compound, system, functional, remark, result
amorphous HfO2 film surface with an areal OH density of 6.7/nm², "reaction HfCl4 → HfCl3* + Cl* at a full inhibitor layer of 1-hexyne (bound by BuCCH + OH* → C6H9* + H2O; 5.0 per nm²), less one molecule per cell,, A = 1.19 nm² per cell", optB88-vdW//r2SCAN+rVV10, not checked against measurements; one patch of a glass that a learned potential made; the top may be a constrained point on the way into the layer, "transition-state energy referenced to the reactants at infinite separation -0.30 eV; transition-state energy difference between the inhibited and uninhibited surfaces (inhibited − uninhibited, each at its best site) 1.70 eV"
clean (110) surface of tungsten, "reaction C4H4N* + H2O → pyrrole + OH* at a full inhibitor layer of pyrrole (bound by pyrrole → C4H4N* + ½ H2; 4.7 per nm²), A = 1.48 nm² per cell", rev-vdW-DF2//r2SCAN+rVV10, r2SCAN+rVV10 missed its lab check on layers' densities and losses, transition-state energy relative to the adsorbed state 0.73 eV; transition-state energy referenced to the reactants at infinite separation 0.30 eV; E(adsorbed products) − E(separated reactants) -1.06 eV; E(separated products) − E(separated reactants) 0.20 eV; desorption energy E_des of the gas-phase product 1.26 eV
"TiN (100), bare", "tris(acetylacetonato)iridium adsorbed, A = 1.78 nm² per cell", transition-state theory on optB88-vdW//r2SCAN+rVV10, not checked against measurements; the adsorbed molecule has a nearly broken bond, Arrhenius activation energy of molecular desorption at 250 °C 3.59 eV; log10 of the molecular desorption rate constant in s⁻¹ at 150 °C -20.8; log10 of the molecular desorption rate constant in s⁻¹ at 250 °C -12.6; log10 of the molecular desorption rate constant in s⁻¹ at 350 °C -7.1; log10 of the molecular desorption rate constant in s⁻¹ at 450 °C -3.1
amorphous SiO2 film surface with an areal OH density of 4.1/nm², "reaction C6H15Si* + H2 → C6H16Si + H* at a full inhibitor layer of butyl(dimethylamino)dimethylsilane (bound by SiMe2(nBu)(NMe2) + H* → SiC6H15* + C2H7N; 2.1 per nm²), A = 1.45 nm² per cell", r2SCAN+rVV10, one patch of a glass that a learned potential made; the slab has a lower form, "dTS(Si–H) of the bond formed in the reaction 1.76 Å; dTS(H–O) of the bond formed in the reaction 1.46 Å; H-H separation in the transition state, bond broken in the reaction 0.86 Å; Si–O separation at the saddle point for the bond that breaks 2.27 Å; lower bound on ν_imag of the transition state 695 cm^-1; ΔZPE‡ relative to the separated reactants 0.14 eV"
clean (0001) surface of ruthenium, "reaction HfCp(NMe2)3 → C11H22HfN3* + H* (by C-H scission; HfCp(NMe2)3 = (cyclopentadienyl)tris(dimethylamido)hafnium) at a full inhibitor layer of butyltrihydroxysilane (bound by Si(nBu)(OH)3 → SiC4H11O3* + ½ H2; 5.1 per nm²), less one molecule per cell,, A = 1.57 nm² per cell", r2SCAN+rVV10, an unconfirmed saddle; the reference layer relaxed to a lower form, length of the reacting C–H bond in the transition-state structure 1.91 Å; length of the reacting H–Ru bond in the transition-state structure 1.77 Å; length of the reacting C–Ru bond in the transition-state structure 3.39 Å
clean (110) surface of copper, "reaction Ru(tmm)(CO)3 → Ru(tmm)(CO)2* + CO* (Ru(tmm)(CO)3 = tricarbonyl(trimethylenemethane)ruthenium) at a full inhibitor layer of aniline (bound by aniline → C6H6N* + ½ H2; 3.7 per nm²), less one molecule per cell,, A = 1.08 nm², P = 10 Pa", transition-state theory on rev-vdW-DF2//r2SCAN+rVV10, "not checked against measurements; the inhibitors move aside, over an unknown barrier; the product can fall back, so it assumes a further step that takes 1 s; the top may be a constrained point on the way into the layer; with estimated vibrations", "log10(r_net / s⁻¹) per site at 150 °C, competing reactions neglected -12.8; log10(r_net / s⁻¹) per site at 250 °C, competing reactions neglected -13.0; log10(r_net / s⁻¹) per site at 350 °C, competing reactions neglected -13.1"
amorphous MoO3 with 4.1 OH per nm² (a model of molybdenum's native oxide), "reaction Ru(tmm)(CO)3 → Ru(tmm)(CO)2* + CO (Ru(tmm)(CO)3 = tricarbonyl(trimethylenemethane)ruthenium) at a full inhibitor layer of aniline (bound by aniline + OH* → C6H6N* + H2O; 2.7 per nm²), 1.46 nm² cell, gas at 10 Pa", transition-state theory on HSE06-D3(BJ)//r2SCAN+rVV10, "not checked against measurements; a structure isn't fully relaxed; from a constrained structure, not a true saddle; one patch of a glass that a learned potential made; with estimated vibrations", "log10(r_net / s⁻¹) per site at 150 °C, competing reactions neglected -12.2; log10(r_net / s⁻¹) per site at 250 °C, competing reactions neglected -9.8; log10(r_net / s⁻¹) per site at 350 °C, competing reactions neglected -8.2"
bare Mo(110), "reaction [C5H13O2Si]* + Ru(tmm)(CO)3 → [C5H13O2Si]Ru(tmm)(CO)2* + CO (Ru(tmm)(CO)3 = tricarbonyl(trimethylenemethane)ruthenium) at a full inhibitor layer of trimethoxy(propyl)silane (bound by Si(nPr)(OMe)3 → SiC5H13O2* + CH2O* + ½ H2; 2.0 per nm²), 1.54 nm² cell, gas at 10 Pa", transition-state theory on optB88-vdW//r2SCAN+rVV10, "not checked against measurements; from a constrained structure, not a true saddle; with estimated vibrations", log10(k/s⁻¹) from the adsorbed state at 250 °C -7.8